Calculated properties

| Formula | Space group | System | Functional | Result |
|---|---|---|---|---|
| Ge1.5Si1.5N4 | P6_3/m | randomly mixed alloy | r²SCAN | ⟨dNN(Ge–N)⟩ 1.83 Å; ⟨dNN(Si–N)⟩ 1.74 Å |
| ZnGa1.5Rh0.5O4 | Fd-3m | random alloy | r²SCAN | ⟨dNN(Ga–O)⟩ 1.99 Å; ⟨dNN(Rh–O)⟩ 2.04 Å |